At the B3LYP-D4/C-PCM with 12 explicit outer waters level, the [Bi(C$_{10}$H$_{12}$N$_2$O$_8$)(H$_2$O)$_2$]⁻ anion in water (dodecahedral, singlet, ligand bound by 2 amine N and 4 carboxyl O; ligand, in any protonation state: ethylenediaminetetraacetate) shows a Bi–O(ligand carboxyl) bond distance (mean) of 2.434 Å, a mean coordination bond length ⟨Bi–N(amine)⟩ of 2.598 Å, an average Bi–OH₂ bond length of 2.700 Å, a number of hydrogen bonds donated to outer-sphere water molecules of 4 and a number of solute–outer water hydrogen bonds with the solute as acceptor of 10.